Computed values

DFT-r2SCAN run on In2Sc5N7 (space group C2/m), C2/m-ordered, unlike-pair fraction 48% finished: energy relative to the C2/m order with 38% unlike pairs = 6.130 meV/atom